| formula | case | theory | remark | distance from the film's outermost cations to the electrode's first plane [Å] | buckling of the electrode's first plane [Å] | Bader charge of the nearer half of the electrode [e/nm²] | mean Bader charge of the film's outermost O [e] | greatest height of the film's O beyond its outermost cations [Å] |
|---|---|---|---|---|---|---|---|---|
| MFM capacitor at 0 V (ferroelectric: tetragonal P4mm BaTiO$_{3}$ (001), both electrodes: Pt (001)) | 17 cation planes thick, ending in BaO, fcc Pt strained to fit the film, abrupt single-domain model, at the interface that the polarization points toward | r2SCAN+rVV10 | not checked against measurements | 3.14 | 0.03 | -1.78 | -1.23 | -0.18 |